Q: What does r²SCAN on HSE06 geometries give for the Cd–Mn complex (Cd_Ga–Mn_Ga) in GaN (charge +1, spin 1, about Cs symmetry, nucleus: Ga with 4 N at 1.92 to 2.02 Å, 3.19 Å from the atom with the most spin, mean of 2 alike) (remark: the isotropic part lacks core polarization; in a test radical the isotropic part was over 25% off the all-electron value)?
A: The isotropic ⁶⁹Ga hyperfine coupling a is 28.7 MHz and the axial ⁶⁹Ga hyperfine coupling b (A∥ = a + 2b) is 2.19 MHz.